Calculated properties

compound; space group; system; theory; remark; result
tetragonal Ba₂IrPt₃Sb₄; P4̄m2; 121Sb Mössbauer spectrum; r2SCAN; -; mean isomer shift against InSb 0.61 mm/s
trigonal LaAlNpO₆; P3̄1c; -; r2SCAN; -; "electron mass (in the ab plane) 9.0 m_e; electron mass (along c) 33 m_e"
triclinic ZnF₆; P1̄; -; r²SCAN+rVV10; -; computed least direct gap 1.75 eV
monoclinic RbNa₂ZrF₈; P2/m; -; HSE06; -; computed least direct gap 4.55 eV
K3TbSi2O7; P63/mcm; -; r²SCAN shifted to the HSE06 gap; 4f levels left out; "onset of direct absorption at 1 per μm 6.32 eV; computed onset above band gap 1.02 eV; onset of direct absorption at 10 per μm 7.58 eV; direct absorption at 589 nm 0.00 per μm; efficiency of an ideal solar cell 0.5 μm thick by direct absorption 0.0 %"
rhombohedral Pd₃Zn₃Al; R3̄m; -; r2SCAN; -; "shear modulus 39.5 GPa; Young's modulus 108 GPa; Poisson ratio 0.37; density 8.37 g/cm³; hydrostatic bulk modulus 136 GPa; universal anisotropy index 4.5"
monoclinic Co₄Ni₂Pd₃; C2/m; -; r2SCAN; -; site moments (Ni) 0.82 μB
orthorhombic Ge₂SiO₆; Ibam; -; r2SCAN; -; "hole mass (along c) 2.0 m_e; hole mass (along a) 30 m_e; hole mass (along b) 35 m_e"
hexagonal ordered Hf₂In₀.₅Al₀.₅N; P6̄m2; -; r2SCAN; -; "shear modulus 108 GPa; Young's modulus 265 GPa; Poisson ratio 0.23; density 11.3 g/cm³; hydrostatic bulk modulus 161 GPa; universal anisotropy index 0.07"
monoclinic MgPd₈Te₂; C2/m; -; r2SCAN; -; "electrons per atom (filled shells, Pd 4d) 9.4; band centre from the Fermi level (filled shells, Pd 4d) -2.68 eV; electrons per atom (filled shells, Te 5s) 1.7; band centre from the Fermi level (filled shells, Te 5s) -12.39 eV; electrons per atom (filled shells, Te 5p) 4.0; band centre from the Fermi level (filled shells, Te 5p) -4.77 eV"
Pd3BiP; Imma; -; r2SCAN; -; "interband ε2 (3 eV) 13; interband ε2 (5 eV) 6.8"
BaMgAg2; R-3m; -; r2SCAN; -; states at the Fermi level 0.52 per eV per atom
monoclinic C₄H₆CuO₆; P2₁/c; -; r²SCAN+rVV10; -; site moments (Cu) 0.71 μB
tetragonal SrRuRhSi₂; I4̄m2; -; r2SCAN; -; volume 18.1 Å³/atom
triclinic C₃₀H₃₈N₆O₄; P1̄; -; r²SCAN+rVV10; -; "electron density of states mass 11 m_e; effective density of conduction states at 300 K 9.5e+20 per cm³; distance to the next conduction band 0.00 eV; hole mass 22 m_e; hole density of states mass 8.8 m_e; effective density of valence states at 300 K 6.5e+20 per cm³"
BaSr2CaS4; P2/m; -; r²SCAN+rVV10; -; computed band gap 2.65 eV